Computed values

According to rev-vdW-DF2, the reaction Ru(acac)2(CO)2* + H* → Ru(acac)(CO)2* + Hacac* on Al/Ru-terminated RuAl(110) (Hacac: acetylacetone (enol), acac: acetylacetonate) (remark: the saddle is only one stage's, and another may be higher; DFT didn't follow the whole path) has a length of the breaking Ru-O bond in the transition state of 2.41 Å, an O–H distance in the transition state, forming bond of 0.98 Å, a magnitude of the TS imaginary frequency with the slab atoms held fixed of 61 cm-1, a q_Bader(ads) at the TS of -1.84 e and a zero-point energy correction to the forward activation energy of 0.12 eV.